Calculated properties

Formula  Symmetry  System  Functional  min. optical phonon freq. at Γ (imag. as negative) [1/cm]
rhombohedral AlB4P3As2  R3m  6 GPa  r²SCAN  89.24